First-principles data

Formula  Symmetry  Functional  Result
La2Ir5B4  Fmmm  r²SCAN  La 5d partial density of states at the Fermi level per eV per La atom 0.47; La 4f partial density of states at the Fermi level per eV per La atom 0.098; Ir 5d partial density of states at the Fermi level per eV per Ir atom 0.20; B 2p partial density of states at the Fermi level per eV per B atom 0.12
rhombohedral Y8Ga3Te4Se  R-3m  r2SCAN+rVV10  mean Bader effective charge Q_B of Y 1.66 e; mean Bader effective charge Q_B of Ga -2.01 e; mean Bader effective charge Q_B of Te -1.43 e; mean Bader effective charge Q_B of Se -1.55 e